{"compound": "CaSrZr2O6", "space_group": "P4/mmm", "method": "revTPSS", "calculated smallest direct gap [eV]": 3.756}